Computed values

HSE06+D3(BJ) predicts that Sn₃S₅Se (P31m, No. 157) ((0001) plane strained biaxially by +1.5%, remaining dimensions unchanged) has a lowest optical phonon frequency at Γ (imaginary shown as negative) of 69.30 cm-1.

r2SCAN+D3(BJ) predicts that ScAlO₂Cl₂ (Pmm2, No. 25) has a lowest optical phonon frequency at Γ (imaginary shown as negative) of 71.73 cm-1.

PET-MAD-S 1.6 (machine-learned potential) gives Li₂ThGeSe₄ (P2/m, No. 10) a lowest optical phonon frequency at Γ (imaginary shown as negative) of -58.25 cm-1.

r2SCAN+D3(BJ) gives Ba₂LaTaO₆ (C2/m, No. 12) ((001) plane strained biaxially by -3%, remaining dimensions unchanged) a lowest optical phonon frequency at Γ (imaginary shown as negative) of 90.15 cm-1, a one-third of the trace of the high-frequency dielectric tensor of 4.385 and an isotropically averaged refractive index n(λ → ∞) of 2.094.